Computed values

HSE06+BSE run on InSbS4 [P2/m], 2D slab, thickness 1 layer finished: Eb (lowest direct exciton) = 0.806 eV
HSE06+BSE run on CaMgS2O8 [P-3m1] finished: Eb (lowest direct exciton) = 1.288 eV, lowest dipole-allowed exciton energy = 6.736 eV, n(589 nm) with excitonic effects = 1.638
HSE06+BSE run on ScPO4 [Cmcm] finished: Eb (lowest direct exciton) = 0.975 eV, lowest dipole-allowed exciton energy = 4.793 eV, n(589 nm) with excitonic effects = 1.876
HSE06+BSE run on MgPbS2 [C2/m], (1 0 0)-oriented surface, 5.6 Å thick film finished: Eb (lowest direct exciton) = 0.767 eV, lowest dipole-allowed exciton energy = 2.192 eV
HSE06+BSE run on GeS [P63mc], 2D slab, thickness 1 layer finished: Eb (lowest direct exciton) = 1.050 eV, lowest dipole-allowed exciton energy = 2.421 eV
G0W0+BSE run on KNa3H4S4 [P1] finished: Eb (lowest direct exciton) = 1.129 eV, power reflection coefficient at 589 nm = 6.485 %, refractive index at a wavelength of 589 nm = 1.683
HSE06+BSE run on SbSeCl [R-3m], sheet, 1 layer finished: Eb (lowest direct exciton) = 0.656 eV, lowest dipole-allowed exciton energy = 1.844 eV
HSE06+BSE run on Sr4Zn3F14 [P-62m] finished: Eb (lowest direct exciton) = 1.706 eV, n(589 nm) with excitonic effects = 1.563
HSE06+BSE run on La2GeS5 [Pbam], (1 0 0)-oriented surface, 3.9 Å thick film (remark: doubtful) finished: Eb (lowest direct exciton) = 1.057 eV, lowest dipole-allowed exciton energy = 0.752 eV
HSE06+BSE run on BeH2 [I-42d], (1 1 0)-oriented surface, 5.6 Å thick film finished: Eb (lowest direct exciton) = 2.432 eV, lowest dipole-allowed exciton energy = 3.227 eV
HSE06+BSE run on LiSr4Ta3O12 [Im-3m] finished: Eb (lowest direct exciton) = 0.915 eV, lowest dipole-allowed exciton energy = 3.874 eV, n(589 nm) with excitonic effects = 2.130
HSE06+BSE run on PbZnTe2 [R3m], sheet, 1 layer finished: Eb (lowest direct exciton) = 0.414 eV, lowest dipole-allowed exciton energy = 1.728 eV
HSE06+BSE run on Sc2NbVO8 [Amm2] finished: Eb (lowest direct exciton) = 1.333 eV, lowest dipole-allowed exciton energy = 3.854 eV, power reflection coefficient at 589 nm = 13.10 %, refractive index at a wavelength of 589 nm = 2.134
HSE06+BSE run on Mg2ZnO3 [Cmmm], (0 1 0)-oriented surface, 6.4 Å thick film finished: Eb (lowest direct exciton) = 1.075 eV, lowest dipole-allowed exciton energy = 3.274 eV
HSE06+BSE run on HgP2 [P43212], (001) surface, 9.8 Å film finished: Eb (lowest direct exciton) = 0.428 eV, lowest dipole-allowed exciton energy = 1.609 eV
HSE06+BSE run on RbCdSbBr5Cl [P1] finished: Eb (lowest direct exciton) = 0.849 eV, lowest dipole-allowed exciton energy = 3.009 eV, n(589 nm) with excitonic effects = 2.285